compound & space group & functional & average volume per atom [Å³ per atom] \\
\hline
S5SeSn6 & P-3m1 & PET-OMAD-S (machine-learned potential) & 24.0 \\
CoNiRu2 & P-6m2 & DFT-LDA & 11.6 \\
B2NSb & R3m & PET-OMat-S (machine-learned potential) & 12.1 \\
NiPTi4 & P4/mcc & PET-OMat-S (machine-learned potential) & 14.7 \\